First-principles data

[ωB97M-V with measured sublimation enthalpies and rev-vdW-DF2's formation energy of the solid] the reaction 2 Ni(CO)4(g) + 3 SiH2I2(g) → Ni2Si(s) + 2 SiHI3(g) + 8 CO(g) + 2 H2(g) (remark: this method missed its lab check): reaction enthalpy at 298 K = -0.26 eV
[harmonic transition-state theory on optB88-vdW//rev-vdW-DF2] elementary step SiCl3* + * → SiCl2* + Cl* on Co(0001) (remark: the same calculation in rev-vdW-DF2 missed its lab check on barriers): log10 of the forward rate constant in s⁻¹ (200 °C) = 11.5, log10 of the forward rate constant in s⁻¹ (300 °C) = 11.7, log10 of the forward rate constant in s⁻¹ (400 °C) = 11.8, log10 of the backward rate constant in s⁻¹ (300 °C, per site at unit coverages) = 6.8
[B2GP-PLYP-D3(BJ)//ωB97X-D3(BJ)] reaction CN(g) → N(g) + C(g), parent molecule: cyano radical (remark: not checked against measurements): bond dissociation energy at 0 K = 7.45 eV
[r²SCAN+rVV10] In on Si's site in free-standing monolayer MoSi2N4 (remark: a carrier spreads over the cell; not checked against measurements): formation energy when neutral (from solid In and diamond-structure Si) = 4.44 eV
[r²SCAN on r²SCAN+rVV10 geometries] clean Mo(110) surface, S atom (in C6H13S; bonded to C, and to 4 Mo of the surface) of reacted HexSH (split into C6H13S (on Mo) and H (on Mo)), adsorption density 0.89 nm⁻² (remark: other products may be lower): Bader charge of S (ground state) = -0.70 e, Bader charge of S (with the core hole, counting its charge) = -0.58 e, adsorbate's gain of Bader electrons with the core hole (which overstates the charge transfer) = 0.77
[RPBE//rev-vdW-DF2] reaction Ru(acac)* → Ru* + acac* on Ru/Si-terminated CsCl-type RuSi(110), acac: acetylacetonate: activation barrier from the adsorbed reactant = 1.55 eV
[transition-state theory on rev-vdW-DF2//r²SCAN+rVV10] tetragonal SrTiO3(001) (clean, TiO2-terminated), etch step *OH + *OH → *O + H2O(g) (H2O forming from OH and a neighbouring OH; once the site has reacted with 2 HF), periodic surface cell, 1.21 nm² in area (remark: not checked against measurements; the initial surface may have a lower form; the products lie above the transition state): log10 of the rate constant of crossing the barrier in s⁻¹ (25 °C) = 0.8, log10 of the rate constant of crossing the barrier in s⁻¹ (250 °C) = 6.0, log10 of the rate constant of crossing the barrier in s⁻¹ (600 °C) = 8.7
[r²SCAN+rVV10] initially bare Cu(100), after adsorbing 15.8 Cl per nm², 1.01 nm² cell (remark: a rebuilt layer, which a real surface needn't reach; from a provisional projection): mean Cl-Cu ICOHP (added Cl bonded to 3 Cu) = -1.47 eV, mean Cl-Cu bond order ICOBI (added Cl bonded to 3 Cu) = 0.20
[transition-state theory on rev-vdW-DF2//r²SCAN+rVV10] clean Ru(0001) surface, reaction [C2H3O2]* + Ru(C6H6)(chd) → [C2H3O2]Ru(C6H6)* + chd (Ru(C6H6)(chd) = (benzene)(1,3-cyclohexadiene)ruthenium) at a full inhibitor layer of acetic acid (bound by AcOH → C2H3O2* + ½ H2; 7.6 per nm²), 1.57 nm² periodic slab, gas held at 10 Pa (remark: not checked against measurements; from a constrained structure, not a true saddle; the true top may be higher; with estimated vibrations): log10 of the net rate per site in s⁻¹, ignoring competing reactions (150 °C) = -33.9, log10 of the net rate per site in s⁻¹, ignoring competing reactions (250 °C) = -27.5, log10 of the net rate per site in s⁻¹, ignoring competing reactions (350 °C) = -23.2
[transition-state theory on r²SCAN+rVV10] clean TiN(100) surface, reaction RuO4 → RuO3* + O* at a full inhibitor layer of acetylacetone (enol) (bound by Hacac → C5H7O2* + ½ H2; 3.4 per nm²), less one molecule per cell,, 1.78 nm² periodic slab, gas held at 10 Pa (remark: not checked against measurements; from a constrained structure, not a true saddle; other bonds change too; with estimated vibrations): log10 of the reverse rate constant in s⁻¹ (250 °C) = 7.9
[rev-vdW-DF2] surface-bound CN on silicon-terminated TaSi2(10-12) (remark: the surface itself rearranges): net Bader charge on the adsorbate = -1.36 e, work function change on adsorption (one adsorbate per 1.53 nm²) = -0.01 eV, highest harmonic wavenumber of the adsorbate = 1583 cm-1
[LAK + Boltzmann transport with a constant mean free path] ScPd2Ga in Fm-3m, r²SCAN geometry (remark: not checked against measurements; the lattice has imaginary phonons at 295 K in one or more functionals): transverse orbital magnetoresistance Δρ/ρ (averaged over three axes, with field times mean free path at 100 T nm) = 0.90 %, transverse orbital magnetoresistance Δρ/ρ (averaged over three axes, with field times mean free path at 1000 T nm) = 26 %, longitudinal orbital magnetoresistance Δρ/ρ (averaged over three axes, with field times mean free path at 100 T nm) = 0.28 %, longitudinal orbital magnetoresistance Δρ/ρ (averaged over three axes, with field times mean free path at 1000 T nm) = 7.8 %
[HSE] monoclinic HfO2 in P21/c, Si on Hf's site next to a vacancy of Hf, charge -3, spin 1/2, about C1 symmetry, nucleus: Hf with 7 O at 2.04 to 2.24 Å, 2.21 Å from the atom with the most spin: net spin on the atom (in its Voronoi cell) = -0.009 electrons, net p spin on the atom (in its PAW sphere) = -0.001 electrons, net d spin on the atom (in its PAW sphere) = -0.009 electrons
[rev-vdW-DF2] CH3CHCH2* on Ir(111) (remark: this method missed its lab check on binding energies): harmonic free energy of adsorption at 10 Pa (200 °C) = -0.03 eV, harmonic free energy of adsorption at 10 Pa (300 °C) = 0.24 eV, harmonic free energy of adsorption at 10 Pa (400 °C) = 0.51 eV
[ωB97M-V//ωB97X-D3(BJ)] the gas-phase dissociation TaCl2Br3⁺ (rearranged) → TaCl2Br2 + Br⁺ (remark: not checked against measurements): dissociation energy at 0 K = 4.98 eV
[HSE06 at r²SCAN's lattice] diamond cubic silicon, defect pair of a substitutional Sn dopant and an interstitial N atom (Sn_Si–N_i), charge +1, Cs symmetry, local vibrational mode: the highest of 3 (remark: the structure may be metastable in r2SCAN): harmonic wavenumber (64-site cell, one k-point) = 955 cm-1